Computed values

With r²SCAN, we obtain for trigonal Y4C [P-3m1] an Y–C nearest-neighbor distance of 2.47 angstrom and a closest Y–Y contact distance of 3.39 angstrom. Calculations on orthorhombic ordered W0.5Mo0.5Ni2 [Pmmm] with r²SCAN yield a wavelength of the dip in R(λ) of 610 nm and a reflectance at the dip minimum of 58 %. Calculations on orthorhombic HfScSi2 [Amm2] with r²SCAN yield an abs. cross section per particle volume (small sphere in water, 400–700 nm) of 13 μm²/μm³ and an abs. cross section per particle volume (small sphere in water, 700–1350 nm) of 6.1 μm²/μm³. Calculations on rhombohedral MgInB2O6 [R-3] with HSE yield a calculated band gap Eg of 0.00 eV. Calculations on monoclinic GaIrLa2 [P2_1/m] with r²SCAN yield an average QTAIM charge of La of 1.29 e, an average QTAIM charge of Ir of -1.81 e and an average QTAIM charge of Ga of -0.76 e. Calculations on cubic TiPd3Se4 [P-43m] with r2SCAN+rVV10 yield a R(450 nm) of 27 %, a R(550 nm) of 15 %, a R(633 nm) of 58 % and a R(650 nm) of 59 %. Calculations on monoclinic FeP5O15 [P2_1/m] with r2SCAN+U+rVV10 yield an elastic stiffness constant C46 of -0.3 GPa. With r²SCAN, we obtain for SrCa2LaRu [P4/mmm] a La–Ru nearest-neighbor distance of 2.60 angstrom, a Ca–Ru nearest-neighbor distance of 2.96 angstrom and a Sr–Ca nearest-neighbor distance of 3.94 angstrom.